Computed values

one Cr atom on free-standing graphene with a six-atom hole (one ring) whose 6 rim atoms are replaced by N, where it lands | r²SCAN+rVV10 | atoms-in-molecules (AIM) charge on Cr 1.38 e | nearest-neighbour Cr–N distance 2.05 Å
one Cr atom on suspended single-layer 1H-WSe₂ with one O substituting for Se on the upper side, adsorption minimum, atom coming from beneath the sheet | r²SCAN+rVV10 | atoms-in-molecules (AIM) charge on Cr 0.47 e | Cr magnetic moment (Hirshfeld) 5.00 μB | total magnetic moment 6 μB | nearest-neighbour Cr–Se distance 2.63 Å